Calculated properties

gas-phase oxidative addition WCp2 + HF → WHCp2F; PBE0-D3(BJ) on a saddle from the learned potential OrbMol-v2 (remark: not checked against measurements; DFT didn't confirm this saddle; strong spin-orbit coupling is left out); saddle-point electronic energy on the singlet PES relative to the reactant asymptote 36.1 kJ mol⁻¹
the gas-phase protolysis IrHF5 + H2 → IrH2F4 + HF; PW6B95-D3(BJ) on a saddle from the learned potential OrbMol-v2 (remark: not checked against measurements; DFT didn't confirm this saddle; a far lower saddle may exist; strong spin-orbit coupling is left out); transition-state electronic energy relative to the separated reactants (doublet path, step 2 of 2) 34.2 kJ/mol
the gas-phase ligand exchange Ru(CH3)F4 + Al(CH3)3 → Ru(CH3)2F3 + Al(CH3)2F; PBE0-D3(BJ) on a saddle from the learned potential OrbMol-v2 (remark: not checked against measurements; DFT didn't confirm this saddle); transition-state electronic energy relative to the separated reactants (quartet path) -115.6 kJ/mol
gas-phase reaction Si(CH3)2(N(CH3)2)2 + Si(OH)3(Si(OH)3) → Si(CH3)2(N(CH3)2)(Si(OH)3) + Si(OH)3(N(CH3)2), second reactant: a molecular model of an oxygen vacancy, which is an Si-Si bond; surface modeled: silica; PW6B95-D3(BJ) on a saddle from the learned potential OrbMol-v2 (remark: not checked against measurements; DFT didn't confirm this saddle); saddle-point electronic energy on the singlet PES relative to the reactant asymptote 108.9 kJ mol⁻¹
gas-phase activation of NH₃ by Cu(acac) to give the oxidative addition product CuH(acac)(NH₂), acac: acetylacetonate; ωB97M-V on a saddle from the learned potential OrbMol-v2 (remark: not checked against measurements; DFT didn't confirm this saddle); saddle-point electronic energy on the singlet PES relative to the reactant asymptote 93.6 kJ mol⁻¹
gas-phase ligand exchange Sc(acac)3 + AlH3 → ScH(acac)2 + AlH2(acac), acac: acetylacetonate; PBE0-D3(BJ) on a saddle from the learned potential OrbMol-v2 (remark: not checked against measurements; DFT didn't confirm this saddle); saddle-point electronic energy on the singlet PES relative to the reactant asymptote -29.6 kJ mol⁻¹
PtCl₂(CO)₂ + N₂O → PtOCl₂(CO)₂ + N₂ (O transfer, gas phase); ωB97M-V on a saddle from the learned potential OrbMol-v2 (remark: not checked against measurements; DFT didn't confirm this saddle; strong spin-orbit coupling is left out; a far lower saddle may exist); saddle-point electronic energy on the singlet PES relative to the reactant asymptote 245.1 kJ mol⁻¹
gas-phase ligand exchange Ir(Me-amd)(CO)2 + Al(CH3)3 → Ir(CH3)(CO)2 + Al(Me-amd)(CH3)2, Me-amd: N,N'-dimethylacetamidinate; r²SCAN-D4 on a saddle from the learned potential OrbMol-v2 (remark: not checked against measurements; DFT didn't confirm this saddle); transition-state energy without ZPE or thermal corrections vs. the free reactants (singlet route, step 2 of 2) -141.4 kJ mol⁻¹
gas-phase abstraction TaH3Cp2 + O → TaH2Cp2 + OH; PW6B95-D3(BJ) on a saddle from the learned potential OrbMol-v2 (remark: not checked against measurements; DFT didn't confirm this saddle; strong spin-orbit coupling is left out); transition-state electronic energy relative to the separated reactants, triplet path -80.1 kJ mol⁻¹
gas-phase oxygen transfer Cu(acac) + N2O → CuO(acac) + N2, acac: acetylacetonate; PW6B95-D3(BJ) on a saddle from the learned potential OrbMol-v2 (remark: not checked against measurements; DFT didn't confirm this saddle; a far lower saddle may exist); saddle-point electronic energy on the singlet PES relative to the reactant asymptote 122.0 kJ mol⁻¹
the gas-phase oxidative addition Ru(C6H6) + GeH4 → RuH(C6H6)(GeH3); ωB97M-V on a saddle from the learned potential OrbMol-v2 (remark: not checked against measurements; DFT didn't confirm this saddle); saddle-point electronic energy on the singlet PES relative to the reactant asymptote 32.8 kJ mol⁻¹
bimolecular gas-phase abstraction [Cu(dmap)2] + H → [Cu(CH₃N(CH₃)CH₂CH(CH₂)O)(dmap)] + H₂, dmap: 1-dimethylamino-2-propoxide; PW6B95-D3(BJ) on a saddle from the learned potential OrbMol-v2 (remark: not checked against measurements; DFT didn't confirm this saddle); saddle-point electronic energy on the singlet PES relative to the reactant asymptote 152.3 kJ mol⁻¹
metathesis reaction Ti(CH₃)₃Cl + Al(CH₃)₃ → Ti(CH₃)₄ + Al(CH₃)₂Cl in the gas phase; ωB97M-V on a saddle from the learned potential OrbMol-v2 (remark: not checked against measurements; DFT didn't confirm this saddle); saddle-point electronic energy on the singlet PES relative to the reactant asymptote -44.3 kJ mol⁻¹
ligand exchange Mo(N(CH₃)₂)4(g) + SiH₂I₂(g) → Mo(N(CH₃)₂)3I(g) + SiH₂IN(CH₃)₂(g); PW6B95-D3(BJ) on a saddle from the learned potential OrbMol-v2 (remark: not checked against measurements; DFT didn't confirm this saddle); transition-state energy without ZPE or thermal corrections vs. the free reactants (singlet route, step 1 of 2) -16.0 kJ mol⁻¹
oxidative addition Rh(CH₂CHCH₂)(CO)₂(g) + Cl₂(g) → Rh(CH₂CHCH₂)Cl₂(CO)₂(g); PBE0-D3(BJ) on a saddle from the learned potential OrbMol-v2 (remark: not checked against measurements; DFT didn't confirm this saddle); saddle-point electronic energy on the singlet PES relative to the reactant asymptote 55.4 kJ mol⁻¹
the gas-phase silylation Ti(CH3)Cl3 + Si2Cl6 → Ti(SiCl3)Cl3 + SiCl3CH3; PW6B95-D3(BJ) on a saddle from the learned potential OrbMol-v2 (remark: not checked against measurements; DFT didn't confirm this saddle); saddle-point electronic energy on the singlet PES relative to the reactant asymptote 164.6 kJ mol⁻¹
protonolysis reaction PtCl₂(CO)₂(g) + CH₃SH(g) → Pt(CH₃S)Cl(CO)₂(g) + HCl(g); ωB97M-V on a saddle from the learned potential OrbMol-v2 (remark: not checked against measurements; DFT didn't confirm this saddle); saddle-point electronic energy on the singlet PES relative to the reactant asymptote 38.5 kJ mol⁻¹
vapour-phase ligand metathesis Pt(CH₃)₂(1,5-C8H12) + AlH(CH₃)₂ → PtH(CH₃)(1,5-C8H12) + Al(CH₃)₃, cod: 1,5-cyclooctadiene; PBE0-D3(BJ) on a saddle from the learned potential OrbMol-v2 (remark: not checked against measurements; DFT didn't confirm this saddle); transition-state energy without ZPE or thermal corrections vs. the free reactants (singlet route, step 2 of 2) -81.1 kJ mol⁻¹
the gas-phase oxidative addition Ru(tmm)(CO)2 + Cl2 → Ru(tmm)Cl2(CO)2, tmm: trimethylenemethane; PBE0-D3(BJ) on a saddle from the learned potential OrbMol-v2 (remark: not checked against measurements; DFT didn't confirm this saddle); saddle-point electronic energy on the singlet PES relative to the reactant asymptote 4.0 kJ mol⁻¹